Relaxed structures from a DFT study of these cases:
- a Ga vacancy with added H near the interface of Al2SiO5 on GaN(0001)
- a Ga vacancy near the interface of Al2SiO5 on GaN(0001)

They can include metastable forms and reference structures, such as a clean host or a free molecule. Learned potentials proposed many of the starting structures, and made any amorphous part.

A periodic cell (Al30Ga74H5N75O76Si15, charge -2), relaxed in HSE06:
275
Lattice="11.4785 0 0 -0.4415 11.47 0 0.5053 -0.5656 23.5528" pbc="T T T"
N 3.59 0.922 0.029
N 7.24 8.603 0.041
N 0.998 10.135 0.046
N 0.472 1.661 0.06
N 2.697 3.961 0.088
N 8.08 5.55 0.068
N 10.287 7.845 0.066
N 9.385 10.871 0.075
Ga 8.463 0.724 0.503
Ga 5.387 1.493 0.5
Ga 7.577 3.731 0.546
Ga 3.642 7.533 0.548
Ga 4.513 4.513 0.585
Ga 1.422 5.296 0.64
Ga 9.876 6.005 0.624
Ga 6.699 6.821 0.627
Ga 5.851 9.83 0.567
Ga 2.822 10.555 0.607
Ga 2.248 2.19 0.697
Ga 10.69 3 0.656
Ga 0.589 8.33 0.668
Ga 8.938 9.081 0.727
Ga -0.329 11.379 0.728
N 8.476 0.687 2.475
N 5.402 1.442 2.468
N 7.606 3.735 2.497
N 4.517 4.495 2.537
N 3.622 7.56 2.527
N 5.85 9.883 2.517
N 2.298 2.189 2.61
N 10.696 2.979 2.591
N 1.431 5.297 2.575
N 9.834 6.039 2.565
N 6.73 6.808 2.565
N 0.568 8.332 2.591
N 8.955 9.099 2.631
N 2.763 10.617 2.557
N -0.339 11.377 2.636
Ga 6.719 0.186 3.179
Ga 3.652 0.926 3.21
Ga 8.914 2.468 3.183
Ga 5.841 3.228 3.167
Ga 2.758 3.998 3.202
Ga 11.149 4.768 3.228
Ga 8.05 5.522 3.185
Ga 4.957 6.282 3.184
Ga 1.892 7.06 3.244
Ga 10.277 7.814 3.247
Ga 7.16 8.592 3.208
Ga 4.088 9.337 3.188
Ga 9.354 10.895 3.236
Ga 0.536 1.701 3.263
Ga 1.01 10.113 3.251
N 6.726 0.184 5.127
N 8.933 2.461 5.127
N 5.849 3.225 5.096
N 2.738 3.991 5.13
N 8.061 5.514 5.112
N 4.961 6.286 5.113
N 7.163 8.608 5.13
N 4.08 9.348 5.138
N 3.64 0.933 5.157
N 0.546 1.694 5.195
N 11.151 4.76 5.16
N 1.88 7.062 5.176
N 10.274 7.827 5.181
N 0.998 10.119 5.188
N 9.373 10.891 5.169
Ga 11.581 -0.09 5.839
Ga 8.487 0.69 5.801
Ga 5.404 1.469 5.797
Ga 2.324 2.223 5.829
Ga 10.694 2.978 5.796
Ga 7.598 3.743 5.771
Ga 4.519 4.509 5.817
Ga 1.445 5.268 5.807
Ga 9.81 6.031 5.796
Ga 6.721 6.801 5.809
Ga 3.672 7.548 5.789
Ga 0.565 8.334 5.841
Ga 8.919 9.094 5.812
Ga 5.842 9.862 5.799
Ga 2.77 10.618 5.831
N 8.506 0.692 7.744
N 5.406 1.443 7.731
N 10.701 2.972 7.741
N 7.609 3.733 7.711
N 4.466 4.394 7.665
N 1.444 5.271 7.746
N 9.86 6.023 7.725
N 6.846 6.855 7.653
N 3.62 7.599 7.722
N 8.961 9.123 7.749
N 5.842 9.869 7.745
N 11.578 -0.097 7.795
N 2.287 2.184 7.782
N 0.585 8.349 7.787
N 2.763 10.608 7.787
H 4.316 6.921 8.064
Ga 5.796 3.304 8.344
Ga 8.011 5.565 8.291
Ga 6.724 0.191 8.35
Ga 3.654 0.935 8.394
Ga 0.528 1.694 8.393
Ga 8.928 2.488 8.368
Ga 2.804 4.017 8.38
Ga 11.166 4.758 8.358
Ga 1.903 7.038 8.415
Ga 10.271 7.818 8.35
Ga 7.162 8.541 8.354
Ga 4.1 9.33 8.447
Ga 9.359 10.874 8.422
Ga 1.002 10.134 8.467
N 8.069 5.546 10.227
N 6.713 0.224 10.28
N 8.948 2.497 10.334
N 5.813 3.262 10.303
N 11.171 4.758 10.316
N 1.889 7.066 10.345
N 10.299 7.812 10.289
N 7.153 8.572 10.306
N 3.639 0.925 10.368
N 0.5 1.692 10.363
N 2.728 3.997 10.361
N 4.068 9.312 10.392
N 9.311 10.869 10.4
N 4.901 6.28 10.528
N 0.979 10.175 10.481
Ga 7.583 3.806 10.833
Ga 9.815 6.038 10.829
Ga 6.654 6.759 10.837
Ga 8.44 0.723 10.947
Ga 5.403 1.482 10.92
Ga 2.29 2.21 10.875
Ga 1.446 5.303 10.95
Ga 0.568 8.326 10.935
Ga 5.853 9.872 10.895
Ga 11.485 -0.064 11.034
Ga 10.699 3.011 10.962
Ga 4.501 4.549 10.985
Ga 8.905 9.015 10.99
Ga 2.82 10.606 11.092
Ga 3.658 7.512 11.156
H 9.11 8.734 12.489
O 5.983 10.309 12.625
O 2.231 2.067 12.748
O 7.58 3.832 12.695
O 9.813 5.675 12.694
O 6.939 6.456 12.67
O 8.338 1.087 12.83
O 5.451 1.823 12.801
O 0.859 8.216 12.757
O 11.08 0.376 12.902
O 11.111 3.161 12.886
O 4.116 4.141 12.936
O 1.199 5.465 12.873
O 3.279 10.554 12.878
O 3.503 7.221 12.984
Al 7.106 2.273 13.399
Al 0.613 1.774 13.501
Al 11.155 4.838 13.467
Al 8.212 5.437 13.475
Al 3.864 2.272 13.59
Al 2.141 6.656 13.828
Al 9.499 0.189 13.87
O 8.136 10.102 14.014
Si 6.453 10.069 14.101
Si 0.534 8.842 14.193
Al 6.39 7.046 14.251
Si 4.276 4.769 14.44
Si 2.863 10.846 14.38
O 1.348 10.21 14.462
O 10.496 8.944 14.562
O 3.451 0.945 14.695
O 8.159 7.042 14.652
O 5.983 8.641 14.66
O 5.553 5.622 14.807
O 8.733 4.491 14.877
Al 8.83 8.65 14.855
O 7.11 2.392 15.081
O 2.948 5.502 15.121
O 1.127 7.547 15.088
O 6.48 -0.295 15.173
O 0.764 1.701 15.181
O 4.118 3.264 15.158
O 11.186 5.245 15.258
O 9.709 0.75 15.459
O 3.553 10.306 15.838
Si 9.757 4.762 16.01
Al 0.092 6.755 16.435
O 8.609 9.245 16.431
Al 5.606 -0.385 16.646
Al 1.067 0.819 16.565
Si 6.667 2.43 16.572
Al 3.639 2.368 16.708
O 5.313 1.5 16.848
O 10.089 3.364 16.831
O 1.748 3.502 16.935
O 0.767 10.574 16.889
Al 9.485 1.379 16.991
Al 2.767 5.016 16.952
O 9.704 6.102 16.963
O 6.57 3.875 17.226
O 2.683 0.975 17.314
O 1.464 6.172 17.414
O 11.167 8.136 17.436
Al 2.654 10.635 17.384
O 7.778 1.618 17.532
Al 11.697 3.236 17.662
O 3.891 6.594 17.703
O 3.974 3.848 17.759
O 6.712 6.761 17.765
Si 8.142 9.7 17.844
O 6.531 10.129 17.784
O 11.297 1.387 17.864
Si 0.398 9.419 17.981
O 9.358 -0.283 18.248
Al 8.436 6.727 18.227
O 2.029 9.046 18.191
O 4.207 10.788 18.213
Al 2.41 7.308 18.445
Si 5.315 6.877 18.535
Al 5.526 4.056 18.599
O 8.445 8.435 18.822
O 11.314 4.095 19.118
Al 10.749 0.157 19.241
Al 5.432 10.043 19.218
O 11.25 10.206 19.208
O 8.843 5.307 19.275
O 4.963 8.288 19.276
Al 7.543 1.728 19.392
O 9.17 2.541 19.444
O 6.197 2.808 19.645
Si 9.776 4.082 19.647
O 5.359 5.561 19.556
O 7.087 0.087 19.986
O 2.069 6.953 20.053
O 10.694 0.904 20.894
O 5.351 10.009 21.074
O 1.746 -0.378 21.311
O 7.677 1.992 21.338
O 1.424 2.566 21.316
O 10.149 3.807 21.272
O 2.323 4.725 21.318
O 9.397 7.307 21.307
O 6.354 7.484 21.347
O 8.031 9.839 21.338
O 4.61 2.63 21.412
O 2.926 9.037 21.367
Al 9.447 2.143 21.533
Si 6.245 2.937 21.517
O 6.698 4.479 21.497
Al 5.663 5.867 21.52
O 0.289 6.024 21.476
Si 2.415 6.355 21.503
O 4.048 6.676 21.503
Al 4.606 8.428 21.543
O 0.239 8.643 21.459
Si 6.752 10.79 21.48
Al 0.47 4.232 21.603
Al 7.929 8.127 21.703
Al 0.836 0.989 21.762
Al 3.052 3.208 21.803
Si 1.523 9.588 21.831
Si 10.879 7.314 21.87
H 4.041 0.354 22.564
H 8.549 5 22.603
H 9.896 10.227 22.611
N 7.181 -0.344 23.244
N 9.475 1.929 23.423
N 6.318 2.687 23.407
N 2.315 6.523 23.369
N 11.694 4.168 23.522
N 5.475 5.714 23.523
N 4.631 8.737 23.495

A periodic cell (Al30Ga74H5N75O76Si15, charge +5, net moment 1 μB), relaxed in HSE06:
275
Lattice="11.4785 0 0 -0.4415 11.47 0 0.5053 -0.5656 23.5528" pbc="T T T"
N 7.291 8.59 0.035
N 4.182 9.334 0.003
N 3.63 0.926 0.066
N 0.507 1.67 0.104
N 2.735 3.955 0.119
N 8.125 5.534 0.077
N 10.343 7.834 0.078
N 1.043 10.129 0.076
N 9.431 10.869 0.099
N 4.999 6.268 0.386
Ga 8.512 0.711 0.53
Ga 5.432 1.464 0.508
Ga 7.612 3.728 0.588
Ga 4.525 4.412 0.649
Ga 9.925 6.005 0.639
Ga 3.614 7.585 0.577
Ga 5.928 9.838 0.587
Ga 2.847 10.581 0.638
Ga 2.28 2.181 0.722
Ga 10.743 3.005 0.703
Ga 1.464 5.297 0.654
Ga 6.82 6.839 0.658
Ga 0.627 8.333 0.692
Ga 8.996 9.078 0.724
Ga -0.286 11.379 0.741
N 8.517 0.688 2.513
N 5.44 1.428 2.499
N 5.903 9.879 2.549
N 2.326 2.179 2.65
N 10.731 2.986 2.643
N 7.635 3.739 2.555
N 4.538 4.446 2.6
N 1.465 5.296 2.616
N 9.866 6.037 2.603
N 6.786 6.81 2.617
N 3.652 7.57 2.573
N 0.606 8.324 2.633
N 2.797 10.614 2.595
N 8.998 9.096 2.65
N -0.305 11.37 2.666
Ga 4.986 6.255 3.106
Ga 6.763 0.187 3.185
Ga 3.686 0.922 3.218
Ga 8.951 2.465 3.2
Ga 5.879 3.196 3.188
Ga 2.764 3.977 3.218
Ga 11.183 4.771 3.249
Ga 8.096 5.514 3.205
Ga 7.212 8.607 3.205
Ga 4.136 9.354 3.179
Ga 9.392 10.895 3.241
Ga 0.562 1.69 3.272
Ga 1.924 7.057 3.263
Ga 10.317 7.815 3.255
Ga 1.041 10.11 3.263
N 4.98 6.224 5.06
N 6.762 0.185 5.157
N 3.663 0.915 5.192
N 0.556 1.687 5.224
N 8.951 2.473 5.172
N 5.867 3.201 5.153
N 2.749 3.971 5.182
N 11.175 4.778 5.211
N 8.067 5.534 5.193
N 1.952 7.064 5.248
N 10.317 7.828 5.223
N 7.198 8.606 5.172
N 4.133 9.356 5.161
N 1.024 10.107 5.225
N 9.391 10.888 5.202
Ga 6.697 6.815 5.63
Ga 4.527 4.468 5.72
Ga 3.767 7.548 5.679
Ga 0.123 -0.098 5.836
Ga 8.516 0.695 5.812
Ga 5.423 1.43 5.797
Ga 2.327 2.185 5.814
Ga 10.719 2.983 5.798
Ga 7.616 3.734 5.776
Ga 1.47 5.272 5.815
Ga 9.839 6.045 5.802
Ga 8.968 9.099 5.801
Ga 5.882 9.886 5.792
Ga 2.791 10.601 5.821
Ga 0.611 8.33 5.853
N 6.421 6.893 7.63
N 4.46 4.363 7.688
N 4.169 7.479 7.669
N 11.586 -0.116 7.811
N 8.513 0.706 7.786
N 5.394 1.424 7.767
N 2.299 2.163 7.796
N 10.715 2.998 7.762
N 7.579 3.763 7.754
N 1.468 5.295 7.791
N 9.777 6.059 7.768
N 0.649 8.312 7.838
N 8.96 9.087 7.782
N 5.874 9.91 7.775
N 2.775 10.556 7.814
H 4.675 5.27 8.079
Ga 8.009 5.534 8.348
N 5.268 7.089 8.259
Ga 6.75 0.222 8.408
Ga 3.637 0.902 8.414
Ga 0.517 1.682 8.402
Ga 8.958 2.496 8.378
Ga 5.822 3.197 8.365
Ga 2.717 3.946 8.405
Ga 11.142 4.774 8.381
Ga 10.301 7.82 8.406
Ga 7.213 8.734 8.45
Ga 9.379 10.892 8.447
Ga 1.903 7.01 8.509
Ga 4.159 9.43 8.504
Ga 0.994 10.123 8.497
N 8.95 2.514 10.348
N 5.781 3.255 10.315
N 11.169 4.79 10.338
N 8.005 5.562 10.268
N 6.706 0.205 10.375
N 3.609 0.892 10.392
N 0.483 1.698 10.366
N 2.736 3.999 10.362
N 1.999 7.065 10.429
N 10.309 7.809 10.35
N 7.136 8.575 10.357
N 4.104 9.288 10.413
N 9.3 10.87 10.426
N 0.932 10.155 10.499
Ga 7.567 3.758 10.81
Ga 5.356 1.452 10.945
Ga 2.259 2.192 10.898
Ga 9.808 6.042 10.882
O 4.943 6.231 10.899
Ga 8.459 0.743 10.987
Ga 10.707 3.025 10.997
Ga 1.449 5.284 11.002
Ga 6.736 6.809 10.962
Ga 0.583 8.32 11.003
Ga 5.848 9.895 11.024
Ga 11.465 -0.039 11.093
Ga 4.464 4.422 11.105
Ga 8.934 9.046 11.051
Ga 2.752 10.577 11.088
Ga 3.672 7.607 11.274
H 8.965 8.739 12.549
O 2.164 2.086 12.748
O 7.424 3.788 12.672
O 9.689 5.611 12.717
O 8.24 1.121 12.84
O 5.351 1.73 12.821
O 6.943 6.569 12.818
O 0.871 8.019 12.808
O 5.777 9.887 12.834
O 3.026 10.116 12.808
O 10.98 0.496 12.918
O 11.09 3.225 12.891
O 4.069 4.115 12.903
O 1.262 5.481 12.891
O 3.826 7.257 13.199
Al 6.972 2.229 13.41
Al 8.039 5.272 13.397
Al 11.165 4.903 13.47
Al 0.569 1.833 13.556
Al 3.745 2.032 13.647
Al 2.172 6.705 13.911
Al 5.627 7.085 13.939
Al 9.452 0.391 13.962
O 8.125 10.291 14.056
Si 0.305 8.674 14.198
Si 6.483 9.989 14.243
O 0.898 10.167 14.248
Si 2.544 10.54 14.278
Si 4.172 4.625 14.441
O 3.266 0.626 14.515
O 10.233 8.437 14.504
O 5.438 5.548 14.741
O 6.711 8.379 14.706
O 8.421 5.005 15.034
Al 8.638 8.86 14.984
O 7.091 2.436 15.069
O 3.992 3.115 15.1
O 2.893 5.451 15.085
O 1.08 7.538 15.141
O 0.697 1.785 15.237
O 11.087 5.27 15.215
O 5.921 10.925 15.384
O 9.596 0.854 15.577
O 3.142 9.82 15.59
Si 9.659 4.885 15.998
Al 1.048 0.774 16.548
Si 6.638 2.512 16.562
Al 11.536 6.814 16.561
O 8.63 9.338 16.577
O 9.991 3.422 16.655
O 5.263 1.645 16.845
Al 3.516 2.435 16.797
O 0.713 10.536 16.791
O 1.834 3.501 16.897
Al 6.124 -0.034 17.024
Al 2.764 5.075 16.963
O 9.729 6.208 16.98
Al 2.753 10.561 17.142
O 2.711 0.906 17.191
Al 9.437 1.446 17.168
O 6.699 3.928 17.252
Al 11.675 3.251 17.418
O 1.483 6.215 17.434
O 7.561 1.426 17.504
O 3.91 6.601 17.478
O 6.802 6.877 17.618
O 11.194 8.191 17.568
O 4.015 3.921 17.71
O 11.328 1.445 17.825
Si 0.468 9.496 18.015
O 4.317 10.778 18.011
Si 8.269 9.748 18.057
O 6.674 10.222 18.099
Si 5.343 6.906 18.248
O 2.102 9.113 18.179
Al 8.486 6.759 18.274
O 9.435 -0.219 18.354
Al 2.493 7.377 18.413
Al 5.549 4.055 18.541
O 11.301 4.187 18.828
O 8.532 8.423 18.945
O 9.203 2.564 19.057
O 4.861 8.197 19.097
Al 5.285 9.867 19.158
O 11.378 10.343 19.231
Al 10.852 0.273 19.282
O 8.815 5.291 19.265
O 5.413 5.634 19.334
Al 7.596 1.919 19.512
Si 9.838 4.08 19.483
O 6.181 2.929 19.699
O 2.259 6.945 20.026
O 7.359 0.4 20.326
O 10.73 1.001 20.933
Al 5.63 6.036 21.04
O 5.454 10.015 20.954
O 10.3 3.773 21.091
O 1.489 2.581 21.346
O 7.857 2.574 21.305
O 2.442 4.718 21.338
O 9.477 7.234 21.329
O 6.4 7.557 21.283
O 1.783 -0.355 21.372
O 2.999 9.093 21.39
O 8.115 9.816 21.366
O 4.653 2.467 21.479
O 0.461 6.049 21.49
Si 2.445 6.35 21.506
O 0.314 8.638 21.461
Si 6.855 10.785 21.498
Si 6.215 3.024 21.587
Al 0.568 4.224 21.613
O 4.122 6.711 21.623
Al 9.546 2.225 21.665
O 6.248 4.636 21.732
Al 8.019 8.109 21.675
Al 4.643 8.507 21.669
Al 0.882 1.016 21.798
Al 3.131 3.177 21.821
Si 10.966 7.306 21.875
Si 1.572 9.609 21.851
H 4.078 0.379 22.6
H 8.615 5.003 22.611
H 9.933 10.234 22.633
N 7.233 -0.37 23.275
N 6.371 2.67 23.445
N 2.359 6.525 23.406
N 9.513 1.937 23.503
N 11.728 4.168 23.53

A periodic cell (Al30Ga74H5N75O76Si15, charge -1, net moment 1 μB), relaxed in HSE06:
275
Lattice="11.4785 0 0 -0.4415 11.47 0 0.5053 -0.5656 23.5528" pbc="T T T"
N 3.591 0.925 0.032
N 7.242 8.605 0.043
N 0.999 10.137 0.048
N 0.473 1.663 0.062
N 2.699 3.964 0.094
N 8.082 5.553 0.072
N 10.289 7.848 0.068
N 9.386 10.873 0.076
Ga 8.465 0.727 0.497
Ga 5.389 1.494 0.496
Ga 7.58 3.732 0.542
Ga 3.642 7.537 0.541
Ga 4.514 4.515 0.583
Ga 1.423 5.299 0.636
Ga 9.879 6.008 0.619
Ga 6.701 6.824 0.623
Ga 5.853 9.833 0.562
Ga 2.823 10.556 0.599
Ga 2.248 2.191 0.694
Ga 10.691 3.003 0.651
Ga 0.59 8.333 0.665
Ga 8.941 9.083 0.724
Ga -0.328 11.381 0.723
N 8.478 0.689 2.475
N 5.403 1.443 2.472
N 7.609 3.737 2.501
N 4.519 4.498 2.548
N 3.623 7.564 2.53
N 5.853 9.884 2.518
N 2.299 2.191 2.614
N 10.698 2.981 2.592
N 1.433 5.298 2.58
N 9.836 6.041 2.566
N 6.732 6.811 2.57
N 0.569 8.334 2.592
N 8.957 9.101 2.632
N 2.764 10.62 2.556
N -0.338 11.379 2.636
Ga 6.723 0.186 3.171
Ga 3.653 0.926 3.202
Ga 8.918 2.468 3.177
Ga 5.847 3.225 3.152
Ga 2.755 3.998 3.189
Ga 11.149 4.769 3.221
Ga 8.054 5.524 3.179
Ga 4.959 6.292 3.167
Ga 1.892 7.064 3.238
Ga 10.279 7.817 3.24
Ga 7.163 8.595 3.202
Ga 4.089 9.343 3.179
Ga 1.011 10.115 3.244
Ga 9.356 10.897 3.23
Ga 0.535 1.701 3.256
N 6.728 0.186 5.127
N 8.935 2.462 5.127
N 5.85 3.227 5.102
N 2.748 3.992 5.139
N 8.063 5.515 5.113
N 4.963 6.295 5.117
N 7.164 8.609 5.131
N 4.081 9.353 5.136
N 3.642 0.934 5.156
N 0.549 1.696 5.195
N 11.156 4.761 5.16
N 1.882 7.064 5.178
N 10.275 7.829 5.179
N 0.998 10.121 5.187
N 9.374 10.893 5.168
Ga 4.53 4.522 5.716
Ga 11.581 -0.09 5.834
Ga 8.491 0.691 5.796
Ga 5.406 1.46 5.782
Ga 2.322 2.215 5.814
Ga 10.696 2.98 5.791
Ga 7.61 3.744 5.764
Ga 1.443 5.274 5.8
Ga 9.816 6.035 5.788
Ga 6.735 6.807 5.801
Ga 3.666 7.564 5.782
Ga 0.563 8.339 5.835
Ga 8.923 9.097 5.806
Ga 5.843 9.864 5.791
Ga 2.767 10.619 5.825
N 4.45 4.274 7.632
N 8.505 0.695 7.742
N 5.396 1.458 7.726
N 10.709 2.977 7.738
N 7.618 3.732 7.71
N 1.447 5.278 7.746
N 9.857 6.028 7.72
N 6.807 6.829 7.656
N 3.614 7.606 7.719
N 8.949 9.116 7.747
N 5.835 9.873 7.738
N 11.579 -0.093 7.793
N 2.307 2.202 7.78
N 0.582 8.354 7.784
N 2.757 10.618 7.785
H 4.339 6.979 8.089
Ga 6.729 0.186 8.348
Ga 8.019 5.569 8.292
Ga 7.149 8.532 8.348
Ga 3.651 0.927 8.409
Ga 0.526 1.694 8.396
Ga 8.945 2.482 8.373
Ga 5.875 3.24 8.389
Ga 2.72 4.007 8.431
Ga 11.156 4.764 8.362
Ga 1.893 7.052 8.42
Ga 10.268 7.822 8.352
Ga 4.092 9.344 8.445
Ga 9.355 10.869 8.422
Ga 0.997 10.136 8.471
N 8.07 5.541 10.222
N 6.711 0.222 10.272
N 8.95 2.493 10.334
N 5.817 3.254 10.316
N 11.169 4.756 10.313
N 1.883 7.06 10.342
N 10.298 7.81 10.289
N 7.142 8.562 10.297
N 3.639 0.917 10.376
N 0.501 1.689 10.36
N 2.724 3.992 10.376
N 4.066 9.302 10.387
N 9.307 10.863 10.398
N 4.891 6.248 10.468
N 0.976 10.172 10.483
Ga 7.596 3.804 10.85
Ga 9.813 6.039 10.836
Ga 6.646 6.747 10.825
Ga 5.404 1.464 10.941
Ga 2.286 2.196 10.893
Ga 0.565 8.324 10.942
Ga 5.85 9.866 10.894
Ga 11.48 -0.067 11.04
Ga 8.438 0.717 10.953
Ga 10.7 3.008 10.971
Ga 4.501 4.536 11.027
Ga 1.433 5.307 10.969
Ga 8.896 9.009 10.987
Ga 3.657 7.494 11.136
Ga 2.816 10.59 11.104
H 9.083 8.718 12.484
O 5.992 10.337 12.611
O 7.575 3.831 12.701
O 9.804 5.673 12.691
O 6.911 6.44 12.654
O 8.339 1.088 12.828
O 5.451 1.82 12.806
O 2.227 2.067 12.755
O 0.881 8.204 12.757
O 11.077 0.376 12.9
O 11.108 3.159 12.885
O 4.118 4.134 12.936
O 1.187 5.46 12.876
O 3.283 10.514 12.883
O 3.516 7.171 12.956
Al 7.108 2.27 13.41
Al 0.608 1.773 13.512
Al 11.14 4.835 13.481
Al 8.203 5.443 13.483
Al 3.861 2.257 13.604
Al 2.142 6.653 13.823
Al 9.495 0.185 13.873
O 8.132 10.098 14.009
Si 6.447 10.074 14.091
Al 6.367 7.044 14.236
Si 0.533 8.832 14.192
Si 4.271 4.763 14.446
Si 2.861 10.825 14.383
O 10.488 8.92 14.537
O 1.338 10.204 14.457
O 8.137 7.038 14.631
O 5.961 8.643 14.625
O 3.449 0.924 14.682
O 5.553 5.612 14.804
Al 8.822 8.64 14.849
O 8.752 4.489 14.868
O 7.114 2.395 15.088
O 2.947 5.502 15.12
O 1.133 7.544 15.087
O 6.474 -0.295 15.167
O 0.766 1.709 15.188
O 4.107 3.257 15.157
O 11.19 5.247 15.265
O 9.709 0.751 15.456
O 3.551 10.295 15.84
Si 9.759 4.761 16.018
Al 0.093 6.757 16.438
O 8.602 9.234 16.424
Al 5.607 -0.382 16.646
Al 1.073 0.827 16.573
Si 6.672 2.433 16.579
Al 3.64 2.381 16.732
O 5.315 1.506 16.849
O 10.092 3.368 16.841
O 0.771 10.582 16.89
Al 9.488 1.365 16.996
O 1.756 3.504 16.952
Al 2.768 5.024 16.962
O 9.698 6.108 16.959
O 6.58 3.88 17.229
O 2.69 0.98 17.315
O 1.464 6.177 17.419
O 11.166 8.145 17.424
Al 2.656 10.636 17.388
O 7.782 1.619 17.538
Al 11.699 3.24 17.675
O 3.891 6.601 17.706
O 3.985 3.863 17.762
O 6.709 6.767 17.764
Si 8.142 9.699 17.838
O 6.532 10.131 17.778
O 11.298 1.389 17.869
Si 0.398 9.424 17.979
O 9.365 -0.284 18.236
Al 8.434 6.731 18.228
O 2.029 9.05 18.193
O 4.21 10.793 18.212
Al 2.411 7.315 18.449
Si 5.315 6.885 18.538
Al 5.537 4.067 18.602
O 8.446 8.44 18.822
O 11.315 4.099 19.131
Al 10.75 0.155 19.244
Al 5.436 10.05 19.218
O 11.25 10.205 19.209
O 8.841 5.311 19.276
O 4.964 8.294 19.285
Al 7.542 1.731 19.395
O 9.167 2.546 19.46
O 6.197 2.813 19.649
O 5.364 5.57 19.561
Si 9.774 4.089 19.654
O 7.094 0.086 19.982
O 2.072 6.957 20.056
O 10.694 0.904 20.896
O 5.353 10.016 21.077
O 1.748 -0.375 21.314
O 7.671 1.987 21.346
O 1.424 2.569 21.32
O 10.146 3.815 21.281
O 2.326 4.726 21.323
O 9.399 7.306 21.309
O 8.036 9.843 21.344
O 4.611 2.625 21.421
O 6.355 7.487 21.352
O 2.929 9.04 21.372
Al 9.445 2.147 21.528
Si 6.244 2.937 21.517
O 6.696 4.479 21.505
Al 5.664 5.87 21.517
O 0.297 6.029 21.482
Si 2.414 6.356 21.504
O 4.049 6.678 21.511
Al 4.609 8.431 21.535
O 0.24 8.647 21.462
Si 6.756 10.793 21.479
Al 0.471 4.234 21.598
Al 7.932 8.13 21.701
Al 0.835 0.991 21.761
Al 3.053 3.209 21.805
Si 1.524 9.591 21.829
Si 10.882 7.317 21.869
H 4.043 0.359 22.567
H 8.551 5.002 22.607
H 9.898 10.229 22.612
N 7.183 -0.343 23.248
N 9.476 1.932 23.423
N 6.319 2.69 23.416
N 2.317 6.525 23.375
N 11.696 4.171 23.524
N 5.477 5.716 23.532
N 4.633 8.74 23.496
